First-principles data

ScGe [Pnma] by DFT-r2SCAN => phonon-limited resistivity at 300 K 21.6 μΩ cm
RbAgMgCl4 [I4mm, no. 107] by DFT-PBEsol => hole mass (harmonic mean over directions) 2.461 m_e
RhAl3 [Pm-3n, no. 223] by DFT-r2SCAN => bulk modulus 151 GPa
Na2SrGeCl6 [R3] by DFT-HSE06 (remark: doubtful: it includes the strain energy of another functional's geometry) => formation energy -1.79 eV/atom
Ca2Zn3CdSe2Te4 [C2] by PET-OMat-S (machine-learned potential) => lowest optical phonon at the zone centre (negative if imaginary) 24.05 cm⁻¹
B2Cl3I3 [Pm] by HSE06+D3 => calculated smallest direct gap 4.404 eV
chalcopyrite LiInTe2 [I-42d], +2.4% biaxial strain in the (110) plane by r2SCAN+D3(BJ) => volume 33.5 Å³/atom
NbRu3Si2 [P4/mmm, no. 123] by DFT (LDA) (remark: doubtful: it includes the strain energy of another functional's geometry) => formation energy -0.57 eV/atom